gas-phase dissociation GaH2(NHMe)⁻ → GaH(NHMe)⁻ + H; ωB97M-V//ωB97X-D3(BJ) (remark: not checked against measurements; the ion is at best metastable); dissociation energy at 0 K 2.05 eV
zinc-blende aluminum arsenide (F-43m), H(As); r2SCAN with HSE06 band edges (remark: a further charge may be stable); highest stable charge 2 e
N on O's site with added H near the interface of amorphous Al2O3 on bixbyite In2O3(001), 0.1 Å into the bixbyite In2O3 from interface 1; hybrid DFT (HSE06) (remark: one site in one model; includes a wider rearrangement of the stack; not checked against measurements); passivation reaction energy (negative if exothermic) exchanging atoms with H2 molecules (Fermi level at mid-gap of bixbyite In2O3) -1.85 eV
amorphous InGaZnO4 of low density (5.24 g/cm³), Ga atom (bonded to 4 O; 3.60 Å from the defect) at an O vacancy (charge +2; the missing O was bonded to 1 In, 1 Ga and 1 Zn; nearest metals In at 2.2 Å, Zn at 2.2 Å, Ga at 2.8 Å, Zn at 3.1 Å and In at 3.5 Å); LAK on r2SCAN geometries (remark: such values missed their lab check; a learned potential made the glass; includes a lasting rearrangement of the glass); quadrupole coupling C_Q of ⁷¹Ga 11.2 MHz
NH3 adsorbed on the clean Ta(110) surface, associative (non-dissociative) adsorption at 0.81 nm⁻²; rev-vdW-DF2 (remark: the same calculation in r2SCAN+rVV10 missed its lab check); adsorption energy (negative if bound) -1.07 eV
SiBCN glass (H atomic fraction 8%, model stoichiometry Si28B24N54C8H10), reaction B-N + NH3 → B-NH2 + H-N of one molecule with one B-N bond, at one 1.44 Å bond picked as typical, with the attacked B bonded to 2 N and 1 C, and the leaving N to 2 B and 1 Si at angles of 98° and 129° to the bond, in the product; r2SCAN+rVV10 (remark: the glass is a bond-switching model; the attacked bond doesn't fully break); Bader charge of the attacked B 2.15 e; Bader charge of the leaving N -1.94 e; Bader charge of the molecule's N -1.55 e; Bader charge of the transferred H 0.41 e
Ge_Sn defect in a free-standing SnO monolayer; dielectric-dependent range-separated hybrid r2SCAN; most stable charge with Fermi level in mid gap 0.00 e; highest stable charge 2 e; lowest stable charge 0.00 e
inward C diffusion at stepped Ir(211), 1.4 C nm⁻², initial state: lowest-energy site ≤ 2.15 Å deep, final state: lowest-energy site 2.15–4.3 Å deep; BEEF-vdW + harmonic transition-state theory on rescaled rev-vdW-DF2 geometries and vibrations; log10 of the rate constant in s⁻¹ (200 °C) -14.0; log10 of the rate constant in s⁻¹ (300 °C) -9.4; log10 of the rate constant in s⁻¹ (400 °C) -6.1